Computed values

| compound | symmetry | system | method | remark | result | experiment |
|---|---|---|---|---|---|---|
| (010) Al2B3P5 surface | Cm | 6.8 Å film | LDA | doubtful: it includes the strain energy of another functional's geometry | surface energy 1.27 J/m² | - |
| (010) Hf3TiO8 surface | Immm | 10.0 Å film | LDA+U | doubtful: it includes the strain energy of another functional's geometry | surface energy 1.39 J/m² | - |
| (001) alpha-cristobalite germania surface | - | 9.1 Å film | MACE-MPA-0 (machine-learned potential) | - | surface energy 1.34 J/m² | - |
| tantalum mononitride (TaN) | P-62m | (10-10) facet, 15.1 Å film | GGA-PBE | - | work function 3.86 eV | TaN (phase not stated): work function 4.3 eV (film, approximate, gate metal) |